Within HLE17, a germanium-on-aluminum substitution in cubic double perovskite Sr2AlNbO6 (1 in 4) is found to have a calculated widest gap near the Fermi level of 3.028 eV and a calculated gap between filled and empty levels of 0.000 eV. Within PET-OMat-S (machine-learned potential), Mn8Co4Si3Ge (P-43m) is found to have a shear modulus (Hill average) of 108.0 GPa, a Young's modulus (Hill average) of 274.5 GPa, a highest zone-centre vibration of the computed cell of 346.1 cm⁻¹, an energy of mixing from Mn2CoGe and Mn2CoSi in the F-43m structure of 3.353 meV/atom, a Poisson's ratio (Hill average) of 0.271 and a longitudinal speed of sound in a polycrystal of 6.715 km/s. Within DFT (r2SCAN), the Ba2CdP2 (100) surface (Cmc21) (6.7 Å film) is found to have an electron affinity of 2.3 eV. Within SevenNet-l3i5 (machine-learned potential), Sr4PbSe5 (I4/m) is found to have a lowest optical phonon at the zone centre (negative if imaginary) of 28.74 cm⁻¹. Hf3TiO8 (Immm) was studied in DFT (LDA), where its calculated band gap equals 2.6 eV. CdSn2Se2S (I4/mmm) was studied in hybrid DFT (HSE06) (remark: doubtful: it includes the strain energy of another functional's geometry), where its energy of mixing from CdSn2S3 and CdSn2Se3 in the I4/mmm structure equals 2.688 meV/atom. Within DFT (r2SCAN), a neutral vacancy on the sulfur sublattice (site 3 of 3) in FeMn2S4 (Cm) (28-atom cell, from the pure elements) (remark: doubtful: it includes the strain energy of another functional's geometry) is found to have a defect formation energy of 2.6 eV. Within DFT (r2SCAN), a neutral platinum-on-germanium antisite (7-fold site) in PdNi5PtGe4 (P3m1) (33-atom cell, from the pure elements) is found to have a defect formation energy of 1.2 eV. Within HSE06+D3(BJ), a two-dimensional structure of TaSn2SSe5 (Cm) (2 layers) (remark: doubtful) is found to have a work function of 5.3 eV. Zr2CrTi2Mn (Cmcm) was studied in PET-OMat-S (machine-learned potential), where its shear modulus (Hill average) equals 18.61 GPa, its Young's modulus (Hill average) equals 53.07 GPa, its highest zone-centre vibration of the computed cell equals 294.7 cm⁻¹, its Poisson's ratio (Hill average) equals 0.426, its longitudinal speed of sound in a polycrystal equals 4.758 km/s and its transverse speed of sound in a polycrystal equals 1.708 km/s. the KVSe2 (11-20) surface (P63/mmc) (8.7 Å film) was studied in DFT-PBEsol (remark: doubtful: the cells may differ in a second way, such as a distortion that only some of them made, so their differences needn't come from the stated change), where its surface energy equals 0.6 J/m². Within DFT-PBEsol, the ThFe2Si2 (100) surface (I4/mmm) (6.0 Å film) is found to have a mean distance to the nearest neighbour of 2.403 Å, a distance between the film's outermost nuclei of 4.034 Å and a shortest distance between two atoms of 2.193 Å.